Formula & Symmetry & System & Method & Remark & Result \\
\hline
Mn2Co5Pt & P4mm & +3% biaxial strain in the (110) plane, other dimensions held & PBEsol & - & mean density of states in a window of roughly ±0.2 eV centred on E_F 0.928 states/eV per atom; spin polarization near the Fermi level -41.96 %; largest on-site spin moment 3.433 μB; elastic strain energy 26.70 meV per atom; mean in-plane normal stress in the tension-positive convention 11.86 GPa \\
Au6InSb & Pmm2 & uniaxial [100] strain of -1.5% & HSE06 & doubtful: the k-mesh, or the interpolation on it, may be too coarse & mean density of states in a window of roughly ±0.2 eV centred on E_F 0.259 states/eV per atom \\
AtHg & Fm-3m & - & HLE17 & - & mean density of states in a window of roughly ±0.2 eV centred on E_F 0.656 states/eV per atom; mean Fermi velocity ⟨v_F⟩ 6.095 10⁵ m/s \\
ErLuNi2Ga4 & Amm2 & - & HSE12 & - & mean density of states in a window of roughly ±0.2 eV centred on E_F 0.288 states/eV per atom; spin polarization near the Fermi level -8.37 %; largest on-site spin moment 3.050 μB \\